DFT-r2SCAN gives O vacancy in amorphous In–Ga–Zn–O with a cation ratio In:Ga:Zn of 1:2:1 (averaged over samples) (remark: a learned potential made the glass; not checked against measurements) a long-range migration enthalpy Em from the ground-state site, q = +2 of 1.51 eV.